{"formula": "La2Fe14C (lanthanum iron carbide)", "sg": "P4_2/mnm, No. 136", "xc": "DFT-r2SCAN", "average Bader volume of La [Å3]": 21.0, "average Bader volume of Fe [Å3]": 13.2, "average Bader volume of C [Å3]": 10.8}
{"formula": "C3H5AgOS2", "sg": "P2_1/c, No. 14", "xc": "r2SCAN+rVV10", "average Bader volume of Ag [Å3]": 20.3, "average Bader volume of H [Å3]": 6.2, "average Bader volume of C [Å3]": 8.6, "average Bader volume of O [Å3]": 12.8, "average Bader volume of S [Å3]": 24.5}
{"formula": "GaV2S4 (gallium vanadium sulfide)", "sg": "Imm2, No. 44", "xc": "DFT-r2SCAN", "average Bader volume of Ga [Å3]": 21.5, "average Bader volume of V [Å3]": 9.1, "average Bader volume of S [Å3]": 22.8}
{"formula": "Ba2GeBi2", "sg": "P2_1/c, No. 14", "xc": "r2SCAN+rVV10", "average Bader volume of Ba [Å3]": 30.5, "average Bader volume of Ge [Å3]": 27.7, "average Bader volume of Bi [Å3]": 50.2}
{"formula": "La3Pd7Au2", "sg": "R-3m", "xc": "DFT-r2SCAN", "average Bader volume of La [Å3]": 21.2, "average Bader volume of Pd [Å3]": 18.8, "average Bader volume of Au [Å3]": 20.5}
{"formula": "Ti-V-Pd compound TiV2Pd9", "sg": "P4/mmm, No. 123", "xc": "DFT-r2SCAN", "average Bader volume of Ti [Å3]": 9.5, "average Bader volume of V [Å3]": 10.2, "average Bader volume of Pd [Å3]": 16.2}
{"formula": "BaSr2WN4 (barium strontium tungsten nitride)", "sg": "Pbca, No. 61", "xc": "DFT-r2SCAN", "average Bader volume of Ba [Å3]": 27.3, "average Bader volume of Sr [Å3]": 18.2, "average Bader volume of W [Å3]": 12.3, "average Bader volume of N [Å3]": 19.6}
{"formula": "CdI2-type hafnium disulfide", "xc": "r2SCAN+rVV10", "average Bader volume of Hf [Å3]": 12.0, "average Bader volume of S [Å3]": 27.6}
{"formula": "ordered Ba0.5Ca0.5Zn5", "sg": "Pmmm, No. 47", "xc": "DFT-r2SCAN", "average Bader volume of Ba [Å3]": 25.6, "average Bader volume of Ca [Å3]": 14.4, "average Bader volume of Zn [Å3]": 18.0}
{"formula": "NbNi2B2 (niobium nickel boride)", "sg": "I4/mmm, No. 139", "xc": "DFT-r2SCAN", "average Bader volume of Nb [Å3]": 11.7, "average Bader volume of Ni [Å3]": 9.9, "average Bader volume of B [Å3]": 8.4}
{"formula": "Ba3CaAu", "sg": "Pm-3m", "xc": "DFT-r2SCAN", "average Bader volume of Ba [Å3]": 43.1, "average Bader volume of Ca [Å3]": 91.9, "average Bader volume of Au [Å3]": 48.1}
{"formula": "Hg3USe2Cl6", "sg": "C2/m", "xc": "r2SCAN+rVV10", "average Bader volume of Hg [Å3]": 26.4, "average Bader volume of U [Å3]": 18.8, "average Bader volume of Se [Å3]": 27.9, "average Bader volume of Cl [Å3]": 31.0}